Calculated properties

formula; system; functional; remark; bond distance R(Mo–H) [Å]; shortest Mo–Mo bond length [Å]; Mo-Mo bond length (max) [Å]; distance from surface Mo to the bonded C atom of the adsorbate [Å]
bare (110)-oriented molybdenum surface; "surface Mo atom (bonded to H and 10 Mo, and to C of the adsorbate; level with the adsorbate-free surface's top heavy atom) beside reacted thiophene (rearranged), 0.89 nm⁻² coverage"; r²SCAN+rVV10; other products may be lower; 2.02; 2.64; 3.18; 2.21